First-principles data

Formula  System  Theory  Net spin on all the Mg atoms [electrons]  Net spin on all the O atoms [electrons]  Net spin on all the Ti atoms [electrons]
MgO  titanium incorporated on the magnesium sublattice neighboring a vacancy on the magnesium sublattice, charge state -2, spin S = 1, roughly C2v local symmetry  hybrid DFT (HSE06)  0.07  0.25  1.68